DFT results

r2SCAN+rVV10 gives Ba2MgCd3Bi4 (space group P-4m2) a net spin moment of 0.0 μB per atom.